Simulation summary

| Crystal | Case | Method | Remark | Bond dissociation energy at 0 K [eV] |
|---|---|---|---|---|
| reaction CFCl(g) → CF(g) + Cl(g) | - | r²SCAN-D4//ωB97X-D3(BJ) | not checked against measurements | 3.49 |
| gas-phase dissociation Fe(CO)3(CNMe) → Fe(CO)3 + CNMe | CNMe: methyl isocyanide | r²SCAN-D4//ωB97X-D3(BJ) | not checked against measurements; a ground state's spin is unsure | 1.84 |
| the gas-phase dissociation MoCl4Br → MoCl4 + Br | - | r²SCAN-D4//ωB97X-D3(BJ) | not checked against measurements | 1.50 |
| gas-phase dissociation Ga(EtCp)Me2 → Ga(EtCp)Me + CH3 | - | PBE0-D3(BJ)//ωB97X-D3(BJ) | not checked against measurements | 3.06 |
| gas-phase dissociation RhCp(C2H4) → RhCp + C2H4 | - | r²SCAN-D4//ωB97X-D3(BJ) | not checked against measurements | 2.07 |
| gas-phase dissociation GeH3(NHtBu) → GeH3 + NHtBu | - | B2GP-PLYP-D3(BJ)//ωB97X-D3(BJ) | not checked against measurements | 3.35 |
| gas-phase dissociation Hdmap → (CH3)2NCH2C(CH3)OH + H | parent molecule: 1-dimethylamino-2-propanol | PBE0-D3(BJ)//ωB97X-D3(BJ) | not checked against measurements | 3.67 |
| gas-phase dissociation ZrCpBr2 → ZrCpBr + Br | - | r²SCAN-D4//ωB97X-D3(BJ) | not checked against measurements | 4.47 |
| reaction FeBr(CO)2(g) → Fe(CO)2(g) + Br(g) | - | ωB97M-V//ωB97X-D3(BJ) | not checked against measurements; the double hybrid and the other functionals disagree; a ground state's spin is unsure | 3.66 |
| the gas-phase dissociation Mo(O)MeCl → Mo(O)Me + Cl | - | PBE0-D3(BJ)//ωB97X-D3(BJ) | not checked against measurements | 4.63 |
| gas-phase dissociation IrMeF → IrMe + F | - | ωB97M-V//ωB97X-D3(BJ) | not checked against measurements; a ground state's spin is unsure | 4.08 |
| reaction C2F5Br(g) → CF2BrCF2(g) + F(g) | parent molecule: bromopentafluoroethane | CCSD(T)//ωB97X-D3(BJ) | not checked against measurements | 5.29 |
| reaction AlHI(g) → AlI(g) + H(g) | - | r²SCAN-D4//ωB97X-D3(BJ) | not checked against measurements | 1.80 |
| cleavage of the Ni(CO)2–NH3 bond in gas-phase Ni(CO)2(NH3) | - | CCSD(T)//ωB97X-D3(BJ) | not checked against measurements | 1.07 |
| the gas-phase dissociation GeCl2Br → GeClBr + Cl | - | CCSD(T)//ωB97X-D3(BJ) | not checked against measurements | 1.93 |
| gas-phase dissociation MoCpMe(CO) → MoCpMe + CO | - | PBE0-D3(BJ)//ωB97X-D3(BJ) | not checked against measurements; a ground state's spin is unsure | 1.75 |
| gas-phase dissociation SiMe3(CH2Ph) → SiMe3 + CH2Ph | - | B2GP-PLYP-D3(BJ)//ωB97X-D3(BJ) | not checked against measurements; spin-contaminated | 3.55 |
| reaction SnF4(g) → SnF3(g) + F(g) | - | CCSD(T)//ωB97X-D3(BJ) | not checked against measurements | 4.68 |
| gas-phase dissociation AlHMeCl → AlMeCl + H | - | B2GP-PLYP-D3(BJ)//ωB97X-D3(BJ) | not checked against measurements | 3.49 |
| gas-phase dissociation SiMeI2 → SiMeI + I | - | ωB97M-V//ωB97X-D3(BJ) | not checked against measurements | 1.75 |
| cleavage of the TaCl3–NH2 bond in gas-phase TaCl3(NH2) | - | ωB97M-V//ωB97X-D3(BJ) | not checked against measurements; a ground state's spin is unsure; spin-contaminated | 4.01 |
| reaction Ta(O)H(g) → TaH(g) + O(g) | - | ωB97M-V//ωB97X-D3(BJ) | not checked against measurements; includes a large, rough spin-orbit shift; a ground state's spin is unsure | 7.80 |
| reaction SF5Cl(g) → SF4Cl(g) + F(g) | - | PBE0-D3(BJ)//ωB97X-D3(BJ) | not checked against measurements | 3.73 |
| reaction SiF2Br(g) → SiFBr(g) + F(g) | - | B2GP-PLYP-D3(BJ)//ωB97X-D3(BJ) | not checked against measurements | 4.61 |